KGaTe$_{2}$ [Fdd2, #43] / r2SCAN+rVV10 / volume: 35.5 Å³ per atom
NaAgPdCl4 [Pcca], element: Cl / r2SCAN, initial state alone / mean initial-state estimate of the Cl 2p3/2 binding energy: 197.13 eV / range of the initial-state estimates of Cl 2p3/2 over the sites: 0.48 eV
wurtzite AlAs [P6$_{3}$mc, #186], (11$\bar{2}$0)-oriented surface / r2SCAN+rVV10 / surface energy: 0.90 J/m²
RbBe$_{2}$ScAl$_{6}$V$_{2}$O$_{18}$ [R$\bar{3}$m, #166], compare: mixture / DFT-PBEsol / volume in PBEsol: 11.13 Å³ per atom / formation energy in PBEsol: -2.877 eV per atom
Ta$_{3}$Ni$_{4}$Si$_{4}$ [Immm, #71], (1 2 1)-oriented surface, no spin / DFT-r2SCAN / surface energy: 1.90 J/m²
Sr$_{3}$Y$_{8}$CuF$_{32}$ [P1, #1] / DFT-r2SCAN / shear modulus: 31 GPa / Young's modulus: 81 GPa
SrMgSn$_{2}$O$_{6}$ [R$\bar{3}$, #148] / DFT-r2SCAN / net moment: 0.00 μB per atom
NaAgF2 [R-3m], Cd on Ag's site / the study of a defect (r2SCAN, against HSE06's band edges) / defect's formation energy in mid-gap, under the growth that favours it: 0.82 eV
ordered In$_{3}$AsSe$_{2.5}$S$_{0.5}$ [Cm, #8] / r2SCAN+rVV10 / energy of formation: -0.59 eV per atom
Ag$_{2}$Sc$_{2}$SF$_{6}$ [Fd$\bar{3}$m, #227] / DFT-r2SCAN / net moment: 0.00 μB per atom
YPbGe2 [Cmcm] / DFT (LDA) / shear modulus: 28 GPa / Young's modulus: 75 GPa
CuMg$_{28}$MnO$_{32}$ [P4/mmm, #123] / r2SCAN+U / shear modulus: 121 GPa / Young's modulus: 290 GPa
ScNb$_{2}$Al$_{3}$ [Cmmm, #65], (1 5 1)-oriented surface / DFT-r2SCAN / work function: 4.00 eV
BeNiAl$_{4}$O$_{8}$ [Cmc2$_{1}$, #36] / r2SCAN+U / largest atomic moment: 1.66 μB / magnetisation: 0.00 T / lead of parallel spins over the best other order: -4 meV per magnetic atom
SrNb$_{2}$Se$_{4}$ [P2$_{1}$2$_{1}$2$_{1}$, #19], (1 2 0)-oriented surface / DFT-r2SCAN / surface energy: 0.84 J/m²
Na$_{6}$Ba$_{3}$Zr$_{26}$N$_{39}$ [P3, #143] / DFT-r2SCAN / net moment: 0.00 μB per atom